DFT-PBEsol predicts that the (010) surface of Si3Ge2Sn (Imm2) (4.0 Å film, hydrogen-capped) has a γ (relative to bulk and molecular H₂) of 0.243 J/m2.

DFT-PBEsol gives a P atom occupying a Te lattice site in cinnabar CdTe (1-in-12 replacement) (remark: doubtful) a ΔE_sub of 1.15 eV.

SevenNet-l3i5+D3(BJ) (machine-learned potential) predicts that a GeO₈SnTi₂(001) slab (Immm, No. 71) (9.8 Å slab) has a specific surface energy of 0.93 J/m2.

PBE0@PBE gives the (110) surface of zinc-blende GaN (F-43m) (6.4 Å film) a theoretical min. direct gap of 3.608 eV. In the lab, bulk GaN (β, F-43m) shows a band gap of 3.23 eV (300 K, direct).

DFT-PBEsol gives a neutral N interstitial in ScInN2 (P-6m2) (32-atom cell) a maximum host-atom displacement Δr_max of 0.177 Å.

DFT-PBE gives AuCo (P4/mmm, No. 123) a crystallographic density D_x of 14.57 g cm⁻³, an average nearest-neighbor distance of 2.732 Å, an average nearest-neighbor distance around Au (CN = 12) of 2.743 Å and an average nearest-neighbor distance around Co (CN = 12) of 2.743 Å.

DFT (LDA) gives a sheet of TiSnSSe3 (Pm) (3 layers) (remark: doubtful) an electron work function of 6.12 eV.

DFT (r2SCAN) gives a Pb atom occupying an Ag lattice site in AgScSn (P6̄2m, No. 189) (x_Pb = 11.1%) an a-axis length of 7.222 Å, a length of lattice vector c of 4.387 Å, an average distance from the dopant site to its 12 nearest neighbors of 3.232 Å and a ΔV/V (per-atom volumes) of 2.479 %.